Simulation summary

According to transition-state theory on HSE06-D3(BJ)//r2SCAN+rVV10 (no better than guessing on published processes), the initial uptake of MoCl5 after the inhibitor trimethoxy(propyl)silane (100 Pa; a layer with a one-molecule gap in each cell wherever it stays) on Cu2O(100) (native Cu oxide model, 5.6 bridging OH/nm²) vs. a-SiO2 (4.1 OH/nm²) (p_precursor = 10 Pa) (remark: r2SCAN+rVV10 missed its lab check on sticking probabilities; first steps on ideal surfaces, not a film's selectivity; one patch of a glass that a learned potential made; the slab has a lower form; this approach missed its lab check on selectivity; uptake on SiO2 may be too low; uptake on oxidised Cu may be too high) has a log10(rate on oxidised Cu / rate on SiO2) at 250 °C of 0.3, a log10(rate on oxidised Cu / rate on SiO2) at 400 °C of 1.1 and a log10(rate on oxidised Cu / rate on SiO2) at 550 °C of 1.6.